Formula & Symmetry & Case & Theory & Remark & Result \\
\hline
SbTeSe(100) surface & C2/m & 6.3 Å thick film & r2SCAN & - & average nearest-neighbor distance 2.820 Å; slab thickness d between the centres of the outermost atoms 3.619 Å; min. internuclear distance 2.733 Å \\
Sc2RuAl3 & P63/mmc & (10-10) surface, 9.1 Å film & r2SCAN & - & average nearest-neighbor distance 2.733 Å; slab thickness d between the centres of the outermost atoms 7.729 Å; min. internuclear distance 2.575 Å \\
AuSr$_{2}$N(11$\bar{2}$0) & R$\bar{3}$m & d$_{slab}$ = 3.8 Å & r2SCAN & - & average nearest-neighbor distance 2.569 Å; slab thickness d between the centres of the outermost atoms 2.401 Å; min. internuclear distance 2.368 Å \\
Nb$_{2}$Ir$_{2}$In(100) surface & P4/mbm & 7.7 Å thick film & r2SCAN & - & average nearest-neighbor distance 2.697 Å; slab thickness d between the centres of the outermost atoms 5.877 Å; min. internuclear distance 2.629 Å \\
SrLa5Ag6 & - & (010) film, about 8 Å thick ({110} on the underlying cubic axes), with Au for the outermost Ag & PBEsol & - & average nearest-neighbor distance 3.130 Å; thickness between the outermost atoms 5.487 Å; nearest-neighbor distance between a substituted site and the rest of the film 3.025 Å \\
YSiO(11-20) surface & R-3m & 3.8 Å thick film & r2SCAN & - & average nearest-neighbor distance 2.168 Å; slab thickness d between the centres of the outermost atoms 1.815 Å; min. internuclear distance 2.109 Å \\
CoPt$_{5}$(010) surface & Cmmm & 5.8 Å thick film & r2SCAN & - & average nearest-neighbor distance 2.674 Å; slab thickness d between the centres of the outermost atoms 3.689 Å; min. internuclear distance 2.672 Å \\
Sc$_{6}$C$_{2}$Bi$_{3}$(101) surface & I4/mmm & 13.0 Å thick film & r2SCAN & - & average nearest-neighbor distance 2.404 Å; slab thickness d between the centres of the outermost atoms 12.20 Å; min. internuclear distance 2.059 Å \\
Mn$_{5}$Ir(10-10) surface & P-62m & 15.1 Å thick film & PBEsol & - & average nearest-neighbor distance 2.394 Å; slab thickness d between the centres of the outermost atoms 13.59 Å; min. internuclear distance 2.216 Å \\
Ba6PtAs2 & C2/m & (010) surface, 9.2 Å film & PBEsol & - & average nearest-neighbor distance 3.023 Å; slab thickness d between the centres of the outermost atoms 6.830 Å; min. internuclear distance 2.916 Å \\
Hf$_{6}$PdGa$_{2}$(10-10) surface & P-62m & 13.5 Å thick film & r2SCAN & - & average nearest-neighbor distance 2.798 Å; slab thickness d between the centres of the outermost atoms 12.07 Å; min. internuclear distance 2.673 Å \\
WMoIrAg & Pmm2 & (010) surface, 6.7 Å film & r2SCAN & - & average nearest-neighbor distance 2.660 Å; slab thickness d between the centres of the outermost atoms 4.743 Å; min. internuclear distance 2.615 Å \\
Sr2MgIn2 & P4/mbm & (100) surface, 7.9 Å film & r2SCAN & - & average nearest-neighbor distance 3.167 Å; slab thickness d between the centres of the outermost atoms 6.750 Å; min. internuclear distance 2.962 Å \\
Sr5MgIn4 & P4/mmm & (110) surface, 8.6 Å film & r2SCAN & - & average nearest-neighbor distance 3.476 Å; slab thickness d between the centres of the outermost atoms 5.872 Å; min. internuclear distance 3.431 Å \\
MgAg$_{2}$SiTe$_{4}$(100) surface & I-42m & 6.3 Å thick film & HSE06 & - & average nearest-neighbor distance 2.598 Å; slab thickness d between the centres of the outermost atoms 5.790 Å; min. internuclear distance 2.504 Å \\
Ta$_{8}$W(100) surface & I4/mmm & 9.8 Å thick film & r2SCAN & - & average nearest-neighbor distance 2.748 Å; slab thickness d between the centres of the outermost atoms 7.919 Å; min. internuclear distance 2.688 Å \\
CrCo$_{2}$(001) surface & Cmcm & 5.9 Å thick film & PBEsol & doubtful & average nearest-neighbor distance 2.372 Å; slab thickness d between the centres of the outermost atoms 3.899 Å; min. internuclear distance 2.348 Å \\
Be$_{2}$SnSiP$_{4}$(100) surface & I-4 & 13.1 Å thick film & r2SCAN & - & average nearest-neighbor distance 2.213 Å; slab thickness d between the centres of the outermost atoms 12.47 Å; min. internuclear distance 2.099 Å \\
Au$_{5}$Cu$_{4}$Ge(101) surface & P4/mmm & 12.2 Å thick film & PBEsol & - & average nearest-neighbor distance 2.599 Å; slab thickness d between the centres of the outermost atoms 11.37 Å; min. internuclear distance 2.522 Å \\
BaPdAs(11-20) surface & P-6m2 & 4.3 Å thick film & r2SCAN & - & average nearest-neighbor distance 2.642 Å; slab thickness d between the centres of the outermost atoms 2.744 Å; min. internuclear distance 2.380 Å \\
Mg$_{2}$Si(10-10) surface & P-62m & 18.2 Å thick film & r2SCAN & - & average nearest-neighbor distance 2.698 Å; slab thickness d between the centres of the outermost atoms 16.63 Å; min. internuclear distance 2.571 Å \\
BaGd$_{2}$PdO$_{5}$(101) surface & P4/mbm & 4.4 Å thick film & PBEsol & - & average nearest-neighbor distance 2.129 Å; slab thickness d between the centres of the outermost atoms 3.338 Å; min. internuclear distance 1.945 Å \\
Mg2Sc3Pd4 & - & (0001) film, about 9 Å thick (on the ordered crystal's own axes), with Zr for the outermost Sc & PBEsol & - & average nearest-neighbor distance 2.689 Å; thickness between the outermost atoms 7.155 Å; nearest-neighbor distance between a substituted site and the rest of the film 2.599 Å \\
Rb2VCl3F & Immm & (100) surface, 4.2 Å film & HSE06 & not the ground state & average nearest-neighbor distance 2.556 Å; slab thickness d between the centres of the outermost atoms 2.366 Å; min. internuclear distance 1.948 Å \\